Computed values

Co2NiIn2 (space group R3m) by r2SCAN => B0 117 GPa
TaSi3C4 (space group #38) by GFN1-xTB (tight binding) => B0 180 GPa
MnIrCoAl (space group P4/nmm) by PBEsol => B0 225 GPa
PtSe2O8 (space group #12) by rev-vdW-DF2 => B0 21 GPa
Y2Mg (space group #139) by r2SCAN => B0 41 GPa
Bi2Pb5OSe (space group #123) by SG4 => B0 52 GPa
CaTa2O6 (calcium metatantalate) (space group #123), in the SrTa2O6 lattice by PBEsol => B0 195 GPa
Cu15Ni (space group #187) by SevenNet-0 (machine-learned potential) => B0 142 GPa